First-principles data

When ordered In0.6Ga0.4P0.8As0.2 [I-4m2, no. 119] (at 1.5 GPa) is calculated with r2SCAN, the hole effective mass mh* harmonically averaged over directions is 0.180 m_e.

When MgAuP [P63/mmc, no. 194] (at 4 GPa) is calculated with r2SCAN, the atomic volume is 17.3 Å³ per atom.